Calculated properties

We ran r2SCAN+rVV10 on a substrate-free ZrO2 film 3 cation layers thick, cut parallel to the (101) plane of the tetragonal P42/nmc crystal (hkl for a 3.6 × 3.6 × 5.2 Å cell, adsorbate-free, in-plane cell optimized, areas quoted as cleaved) (remark: not checked against measurements; the film left that phase as it relaxed, and what it became depends on the search) and found that its mean cation Bader charge in cation layer 1 (counted from the surface, mean of both faces) is 2.69 e and its mean cation Bader charge in cation layer 2 (counted from the surface, mean of both faces) is 2.70 e.